DFT results

Compound	Symmetry	System	Theory	Result
(0 0 1)-oriented orthorhombic NiAu6Cu5 surface	Immm	6.0 Å film	r²SCAN	average nearest-neighbour interatomic distance 2.641 angstrom; slab thickness between the outermost nuclei 4.035 angstrom; separation of the closest pair of atoms 2.602 angstrom
(1 0 0)-oriented tetragonal ordered HgSe0.5Te0.5 surface	P-4m2	15.7 Å film	r²SCAN	E_vac − E_VBM 5.2 eV